{"formula": "MoCl₅ on an a-SiO₂ surface with an OH density of 4.1 nm⁻²", "case": "molecular adsorbate, areal density 0.69 nm⁻²", "xc": "r²SCAN+rVV10", "remark": "one small patch, and a learned potential made the glass; the surface is metastable, as it has a lower form", "shortest Mo-O bond length between adsorbate and surface [angstrom]": 2.23, "shortest hydrogen bond donated by surface O-H groups, H···Cl distance [angstrom]": 2.18, "maximum change in Mo–Cl bond length upon adsorption [angstrom]": 0.125}
{"formula": "MoCl₅ on a (2×2)-O overlayer at fcc hollows on Ir(111), θ_O = 1/4 ML", "case": "molecular adsorbate, areal density 0.98 nm⁻²", "xc": "vdW-DF2", "remark": "at best metastable, as a reacted form is lower in r2SCAN+rVV10; a bond of the surface opens", "shortest Mo-O bond length between adsorbate and surface [angstrom]": 1.79}